First-principles data

OFR2 gives TaRh2Ru (space group No. 123) a density of electronic states g(E) within roughly 0.2 eV on either side of the Fermi level of 0.781 states/eV per atom and an average Fermi velocity of 4.680 10⁵ m/s.